Computed values

[r2SCAN ΔSCF] amorphous indium gallium zinc oxide with an atomic ratio of In:Ga:Zn = 2:1:2, O atom (neighbours Zn at 1.94 Å (which has 3 O), In at 2.13 Å (4 O), In at 2.16 Å (5 O), In at 2.37 Å (5 O); 2.38 Å from the defect) at an O vacancy holding one H (charge +1; as H on metal; the missing O was bonded to 3 In and 1 Zn; nearest metals Zn at 1.8 Å, In at 2.2 Å, In at 2.4 Å, In at 2.6 Å and In at 3.2 Å) (remark: not checked against measurements; a learned potential made the glass; without the cell's charged background, about 0.2 eV higher per unit of positive charge): oxygen 1s core-level binding energy minus its mean value in the film without defects = 0.12 eV
[r2SCAN ΔSCF] InGaZnO4 (space group P2/m), complex of substitutional Si on the Ga site and substitutional Si on the Ga site, Ga and Zn ordered in rows, charge +2, atom: O with 1 Si at 1.63 Å and 2 Zn at 2.00 Å, 1.6 Å from the defect (remark: such values missed their lab check): oxygen 1s core-electron binding energy minus its value at the same site in the defect-free lattice = 1.19 eV, O 1s binding energy minus its site-averaged value in the defect-free lattice = 1.27 eV, initial-state contribution to the O 1s core-level shift relative to the same site in the perfect crystal = 0.69 eV, screening contribution to the O 1s binding-energy shift with respect to the corresponding site in the pristine crystal = 0.50 eV
[LAK ΔSCF on r2SCAN geometries] amorphous Ga-Zn-O with Ga:Zn = 1:2, O atom (neighbours Ga at 1.84 Å (which has 4 O), Ga at 1.92 Å (4 O), Zn at 1.97 Å (4 O), Zn at 2.42 Å (5 O)), undefected host, quenched structure no. 1 (remark: not checked against measurements; a learned potential made the glass): oxygen 1s core-level binding energy minus its mean value in the film without defects = 0.35 eV
[HSE06 ΔSCF] HfO2/SiO2/Si(001), O atom (bonded to 2 Si at 1.61 to 1.70 Å with an angle of 160°; 1.7 Å from the defect's centre; at the Si/SiO2 interface at the channel's lower face) at a Si dangling bond (backed by two Si and one O) (charge -1; 0.1 Å into the Si from the Si/SiO2 interface at the channel's lower face) in a stack (remark: atoms' shifts narrowly missed their lab check; one small model of the interface): O 1s core-level shift relative to the mean binding energy inside the defect-free amorphous SiO2 on the channel's upper face = -2.28 eV
[r2SCAN ΔSCF] α-Al2O3 (space group R-3c), complex of substitutional Ga on the Al site and an O self-interstitial, charge -2, atom: O with 4 Al at 1.87 to 1.92 Å and 4 O at 2.14 to 2.43 Å, part of the defect (remark: such values missed their lab check): O 1s BE shift vs. pristine crystal = -2.12 eV, O 1s initial-state CLS vs. defect-free bulk = -2.11 eV, ΔEB(O 1s) due to final-state effects (vs. the pristine host) = -0.01 eV
[r2SCAN ΔSCF] amorphous In-Zn-O with In:Zn = 1:1, O atom (neighbours Zn at 1.95 Å (which has 5 O), Zn at 1.98 Å (4 O), Zn at 2.07 Å (5 O), In at 2.24 Å (6 O)), undefected host, quenched structure no. 2 (remark: not checked against measurements; a learned potential made the glass): oxygen 1s core-level binding energy minus its mean value in the film without defects = -0.31 eV
[PBEsol ΔSCF on HSE06+D3(BJ) geometries] amorphous Al2O3 on monolayer MoS2, O atom (bonded to 1 H at 0.96 Å and 2 Al at 1.82 to 1.88 Å; 0.5 Å from the defect's centre; 1.9 Å into the amorphous Al2O3 from the interface) at an O dangling bond (backed by two Al) with added H (charge 0; 1.7 Å into the amorphous Al2O3 from the interface) in a stack (remark: atoms' shifts narrowly missed their lab check; one small model of the interface; includes a wider rearrangement of the stack): EB − ⟨EB⟩ for O 1s (average taken inside the amorphous Al2O3 without the defect) = 1.61 eV, initial-state O 1s CLS vs. the mean line of the defect-free a-Al2O3 interior = 1.09 eV, O 1s CLS, screening part (ref. mean line inside defect-free a-Al2O3) = 0.52 eV
[HSE06 ΔSCF on r2SCAN geometries] amorphous In-Ga-O with In:Ga = 3:1, O atom (neighbours Ga at 1.90 Å (which has 5 O), In at 2.10 Å (5 O), In at 2.20 Å (6 O), In at 2.32 Å (6 O)), undefected host, quenched structure no. 3 (remark: not checked against measurements; a learned potential made the glass): oxygen 1s core-level binding energy minus its mean value in the film without defects = 0.32 eV